Calculated properties

| compound | system | functional | remark | E(adsorbed products) − E(separated reactants) [eV] | reaction energy including product desorption, relative to the separated reactants [eV] | by-product desorption energy [eV] |
|---|---|---|---|---|---|---|
| hydroxylated m-ZrO2(-111) with 4.5 bridging OH/nm² | reaction O-H* + HfCp2Me2 → O-Hf(C5H5)2Me* + CH4 (HfCp2Me2 = bis(cyclopentadienyl)dimethylhafnium), 1.33 nm² cell | optB88-vdW//r2SCAN+rVV10 | not checked against measurements | -2.76 | -2.68 | 0.08 |